Task: estimate the HSE06 result for the B_C–H complex near the interface between SiO2 and the polar faces of 4H-SiC (6.4 Å into the 4H-SiC from interface 1, the Si face, (0001), of 4H-SiC against SiO2) (remark: one site in one model; this method missed its lab check).
Answer: Fermi contact coupling of 29Si at the atom carrying the most spin, charge state -1 -86.5 MHz

Q: What does HSE06 give for an interstitial H defect in the near-interface region of model 2 of the SiO2/Si(001) stack (7.0 Å into the Si from interface 2, bonded to 2 Si at charge +1, bonded to 1 Si at charge -1) (remark: one site in one model; this method missed its lab check)?
A: The Fermi contact coupling of 29Si at the atom carrying the most spin, charge state 0 is -123.8 MHz.

Task: estimate the HSE06 result for N-vacancy defect near the interface between Si3N4 and GaN(1-100) (4.1 Å into the amorphous Si3N4 from interface 2, at a site bonded to 3 Si) (remark: one site in one model; this method missed its lab check).
Answer: Fermi contact coupling of 29Si at the atom carrying the most spin, charge state 0 -688.2 MHz

Task: estimate the HSE06 result for the V_N + 2H defect close to the Si3N4/Si(001) interface (0.3 Å into the amorphous Si3N4 from interface 1) (remark: one site in one model; the passivant doesn't stay bonded at the defect; this method missed its lab check).
Answer: Fermi contact coupling of 29Si at the atom carrying the most spin, charge state +2 -1133.6 MHz